DFT results

Compound & Space group & Theory & Remark & Result \\
\hline
AuAlS2 & I-42d & HSE06 & - & calculated band gap 1.9 eV \\
ordered Sr0.5Ca0.5PdSi & P4mm & PET-OMat-S (machine-learned potential) & - & elastic constant C44 30.90 GPa; Poisson's ratio (Hill average) 0.291; longitudinal speed of sound in a polycrystal 4.087 km/s; transverse speed of sound in a polycrystal 2.220 km/s; elastic Debye temperature 262.6 K \\
Na2HfI6 & R-3 & HSE06+D3 & without LO-TO splitting & highest zone-center phonon 165 cm-1 \\
BaZnBiF & P4/nmm & r2SCAN & - & calculated band gap 0.0 eV \\
CuCd2AlS4 & I-4 & rev-vdW-DF2 & - & electron effective mass 0.13 m_e \\
AgAlSTe & I212121 & r2SCAN & - & lowest optical phonon at the zone centre (negative if imaginary) 12.42 cm⁻¹; mean lattice thermal conductivity at 300 K 0.468 W/(m K); mean lattice thermal conductivity at 300 K with a single isotope of each element 0.468 W/(m K) \\
CaSn2Te3 & P-3m1 & HSE06 & - & calculated smallest direct gap 0.967 eV \\
Mg2PbGeBi4 & I-4 & HSE06 & - & volume 37 Å³/atom \\